PdYCa2Ba in P4/mmm by DFT (r2SCAN) -> bulk modulus 30 GPa
Mg3Ni2Si4 in C2/m by DFT (r2SCAN) -> field gradient Vzz (Ni) 2.90 ×10²¹ V/m², field gradient's asymmetry (Ni) 0.44, quadrupole coupling size (Ni) 11.4 MHz, highest NQR line (Ni) 5.87 MHz
Sn3Ga8Ba3 in C2/m by DFT (r2SCAN) -> plasma frequency 3.74 eV, rms Fermi velocity 6.46 ×10⁵ m/s, resistivity times mean free path 24.8 ×10⁻¹⁶ Ω m², lowest plasma frequency 3.40 eV, highest plasma frequency 4.11 eV, resistivity times mean free path along best axis 21.2 ×10⁻¹⁶ Ω m²
Ni2LaSbN in Cmcm by DFT (r2SCAN) -> bulk modulus 127 GPa
Y5GaSe5 in C2/m by r2SCAN+rVV10 -> permittivity at 633 nm (ε1) 5.5, permittivity at 633 nm (ε2) 4.5
Ba2OS in Pnma by r2SCAN+rVV10 -> hole mass (along a) 2.0 m_e, hole mass (along b) 4.4 m_e, hole mass (along c) 6.1 m_e
AgPdCa2 in Fm-3m by DFT (r2SCAN) -> volume 23.2 Å³ per atom
Ga3ZnY2 in Pmm2 by DFT (r2SCAN) -> states at the Fermi level per eV per atom of its element (Y 4d) 0.93, states at the Fermi level per eV per atom of its element (Zn 3d) 0.017, states at the Fermi level per eV per atom of its element (Ga 4s) 0.012, states at the Fermi level per eV per atom of its element (Ga 4p) 0.27
Sr2NiAl4Ge2 in I4/mmm by DFT (r2SCAN) -> permittivity at 633 nm (ε1) 13, permittivity at 633 nm (ε2) 21
CdTe in P6_3/m by r2SCAN+rVV10 -> mean Bader basin volume (Cd) 24.9 Å³, mean Bader basin volume (Te) 47.0 Å³
NiLi4Si2O7 in P1 by r2SCAN+U -> electron mass (at 9° from [110]) 23 m_e, electron mass (at 14° from [1−11]) 34 m_e
ZrCu2F8 in I222 by DFT (r2SCAN) -> elastic constant (C11) 22.3 GPa, elastic constant (C12) 19.4 GPa, elastic constant (C13) 45.6 GPa, elastic constant (C22) 75.1 GPa, elastic constant (C23) 52.2 GPa, elastic constant (C33) 199 GPa
Bi2Ba3Sb4 in C2/m by r2SCAN+rVV10 -> permittivity at 633 nm (ε1) 3.7, permittivity at 633 nm (ε2) 13
AgBiSe2 in I41/amd by r2SCAN+rVV10 -> electrons per atom (filled shells, Ag 4d) 9.9, band centre from the valence band top (filled shells, Ag 4d) -3.60 eV, electrons per atom (filled shells, Bi 6s) 1.9, band centre from the valence band top (filled shells, Bi 6s) -11.06 eV, electrons per atom (filled shells, Bi 6p) 2.3, electrons per atom (filled shells, Se 4p) 4.7
Al3Ag7 in C2/m by DFT (r2SCAN) -> mean Bader charge (Ag) -0.43 e, mean Bader charge (Al) 1.01 e
LiInTeS in Cc by r2SCAN+rVV10 shifted to the HSE06 gap -> refractive index at long wavelengths 2.42, electronic permittivity 5.87, refractive index at 589 nm 2.64, birefringence at long wavelengths 0.030, birefringence at 589 nm 0.060, onset of direct absorption at 1 per μm 2.48 eV
C17H13F3N2O3S in P-1 by r2SCAN+rVV10 -> energy of formation -0.22 eV per atom
PtPd2Ta in I4/mmm by DFT (r2SCAN) -> resistivity times mean free path along worst axis 17.1 ×10⁻¹⁶ Ω m²
Ni4Sc5Si6 in Immm by DFT (r2SCAN) -> colour CIELAB (L*) 76, colour CIELAB (a*) -1, colour CIELAB (b*) 4, colour CIELAB (C*) 4
Tm2O2Se in P-3m1 by r2SCAN shifted to the HSE06 gap -> refractive index at long wavelengths 2.24, electronic permittivity 5.01, refractive index at 589 nm 2.31, birefringence at long wavelengths 0.035, birefringence at 589 nm 0.036, Abbe number 26
Y5As2O10Br in C2/m by DFT (r2SCAN) -> electrons per atom (filled shells, Y 4d) 1.2, band centre from the valence band top (filled shells, Y 4d) -3.22 eV, electrons per atom (filled shells, As 4s) 1.3, band centre from the valence band top (filled shells, As 4s) -7.04 eV, electrons per atom (filled shells, As 4p) 1.8, band centre from the valence band top (filled shells, As 4p) -4.28 eV
CsCO3 in P2_1/c by r2SCAN shifted to the HSE06 gap -> refractive index at long wavelengths 1.58, electronic permittivity 2.50, refractive index at 589 nm 1.60, birefringence at long wavelengths 0.078, birefringence at 589 nm 0.081, Abbe number 58
RbICl4 in I4/mcm by r2SCAN+rVV10 -> electron density of states mass 2.5 m_e, effective density of conduction states at 300 K 1e+20 per cm³, distance to the next conduction band 0.04 eV, hole mass 26 m_e, hole density of states mass 21 m_e, effective density of valence states at 300 K 2.4e+21 per cm³
Bi5MnLa3 in P6_3/mcm by r2SCAN+rVV10 -> magnetisation 0.17 T, spin polarisation at Fermi level 28 %